Computed values

1. isolated Cu atom adsorbed on Ru(0001) covered by two pseudomorphic Au overlayers: RPBE (remark: the same calculation in r2SCAN+rVV10 missed its lab check on metal adatoms; the added element's arrangement is assumed) adsorption energy from the free atom (negative if bound) -2.348 eV
2. wurtzite GaN with Mg on an Ga site and O on an N site, paired, at the 180° domain wall on (21-30), IDB* structure, kink-kink separation 2.5 cells, kink-mediated wall motion using the existing kinks, charge q = 0, defect at (0.333, 0.667, 0) + (-0.333, 0.333, 0) in nonpolar-parent fractional coordinates, areal density 1/(87 Å²) on the wall: HSE06 on r2SCAN+rVV10 geometries (remark: not checked against measurements) binding energy to the wall (positive if they attract) 0.243 eV, size of its energy difference between the two domains 0.000 eV
3. reaction Zn(N(CH3)2)(C2H5)* → Zn(N(CH3)2)* + C2H5* on W(110): harmonic transition-state theory on r2SCAN+rVV10//rev-vdW-DF2 (remark: the same calculation in rev-vdW-DF2 missed its lab check on barriers) log10 of the forward rate constant in s⁻¹ (200 °C) 8.3, log10 of the forward rate constant in s⁻¹ (300 °C) 8.8, log10 of the forward rate constant in s⁻¹ (400 °C) 9.2, log10 of the backward rate constant in s⁻¹ (300 °C, per site at unit coverages) 2.4, log10 of the reaction probability per collision from the gas (300 °C) 0.0
4. wurtzite Al0.75Sc0.25N with Ge on 6.25% of the cation sites and compensating vacancies on 2.08% of the cation sites, stress-free, one quasi-random Al32Sc12Ge3N48 cell, single domain: r2SCAN+rVV10 (remark: not checked against measurements) piezoelectric constant e33 2.16 C/m², piezoelectric constant e31 -0.57 C/m², piezoelectric constant e15 -0.29 C/m², piezoelectric constant e31,f of a clamped film -1.61 C/m²
5. Cl atom transfer from adsorbed SiBrCl to the Si-terminated (112) surface of tetragonal WSi2, leaving SiBr*: optB88-vdW//rev-vdW-DF2 (remark: not checked against measurements) reaction energy (each species adsorbed separately) -0.27 eV
6. solid W(C4H6)(C5H5)(allyl) (C4H6 has SMILES C=CC=C), molecular crystal, P21/c symmetry, primitive-cell Z = 4, hypothetical structure with the Mo analogue as template: rev-vdW-DF2 (remark: this method missed its lab check on differences between like compounds; this functional's sublimation energies depend on the pseudopotentials) static sublimation energy (no vibrations) 97.1 kJ/mol, sublimation enthalpy at 298 K (estimated as the static energy minus 2RT) 92.2 kJ/mol, energy to separate the crystal into unrelaxed molecules 104.7 kJ/mol, energy change of a free molecule on relaxing from its shape in the crystal -7.5 kJ/mol
7. monoclinic zirconia (space group P21/c, no. 14), Cu_{Zr}, charge +2, spin 3/2, about C1 symmetry, nucleus: Zr with 7 O at 2.04 to 2.36 Å, 2.36 Å from the atom with the most spin: DD-PBE0 on HSE06 geometries (remark: a lower, rearranged state exists; the ground state is unsure) net spin on the atom (in its Voronoi cell) -0.016 electrons
8. gallium nitride (GaN), Cu_{Ga}, M_tot = 3 μ_B at q = +1, M_tot = 2 μ_B at q = 0: HISS (remark: the carrier changes its orbital on the way; such barriers missed their lab check, and real ones can be far lower) classical capture barrier from the configuration-coordinate curves (hole capture at charge 0) 0.00 eV, Marcus capture barrier (hole capture at charge 0) 0.00 eV
9. gaseous VCl3(OEt), name: trichloro(ethoxo)vanadium: ωB97M-V without VV10//ωB97X-D3(BJ) (remark: not checked against measurements) mean static electronic polarizability 16.6 Å³
10. amorphous InGaZnO4 of low density (5.24 g/cm³), In atom (neighbours O at 2.13, 2.18, 2.18, 2.23, 2.25 and 2.31 Å; nearest metal Zn at 3.17 Å; 3.55 Å from the defect) at interstitial H (charge 0; as H on metal; nearest metals Zn at 1.8 Å, In at 2.4 Å, Zn at 2.6 Å, In at 2.7 Å and Zn at 2.8 Å): r2SCAN (remark: a learned potential made the glass; the structure isn't a minimum in HSE06; this method's Ga and In couplings were 30 to 70% too small in two measured radicals; the isotropic part lacks core polarization; this form is never the stable one in HSE06) isotropic ¹¹⁵In hyperfine coupling -37.6 MHz, principal ¹¹⁵In hyperfine value (smallest in size) -36.8 MHz, principal ¹¹⁵In hyperfine value (middle in size) -37.5 MHz, principal ¹¹⁵In hyperfine value (largest in size) -38.5 MHz
11. gallium–lutetium neutral-atom pair in isolation, for the lowest-energy unrestricted determinant found: scalar-relativistic ωB97M-V (remark: unlike r2SCAN's) net number of unpaired spins (0.9 Å apart) 0.00, net number of unpaired spins (1.5 Å apart) 0.00
12. [HfBr(OH)3(H2O)2](aq), octahedral, spin multiplicity 1: ωB97M-V/SMD//B3LYP-D4 with 12 explicit outer waters (remark: a species may have a lower form) total intrinsic atomic orbital charge on the outer waters 0.21 e
13. α-cristobalite SiO2(101) with 4.9 single silanols per nm², Hf atom (bonded to 4 O, and to 2 O of the surface) of intact adsorbed Hf(OMe)4, coverage 0.61 per nm²: HSE06 ΔSCF on r2SCAN+rVV10 geometries (remark: not checked against measurements; less sure for a transition metal in a compound) core-level Hf 4f7/2 binding-energy shift (relative to Hf bonded to 4 O in gaseous Hf(OMe)4) 0.18 eV
14. Re(0001) with 1.0×10¹⁴ Br/cm² on its terrace, etch step *ReBr2 + *Br → ReBr3(g) (the Re is an adatom, and takes Br from the terrace), 1.05 nm² surface cell: r2SCAN+rVV10 (remark: the initial surface has a lower form; the open-shell product is less sure) zero-point correction to the reaction energy (to the separated products) -0.03 eV
15. clean TiN(100) surface, reaction MeSH → SMe* + H* (by S-H scission, on the surface's metal atoms; MeSH = methanethiol), 1.16 nm² supercell: r2SCAN+rVV10 (remark: not checked against measurements) reaction energy (from the separated reactants to the adsorbed products) -1.21 eV
16. HfO2:Mg (Pca2₁, 3.12% cation-site substitution, 1.56% of O sites vacant for charge balance), (111) film, in-plane biaxial strain -1%, a single quasi-random Hf31MgO63 configuration: r2SCAN+rVV10 density 10.400 g/cm³, effective polar phonon frequency 316 cm-1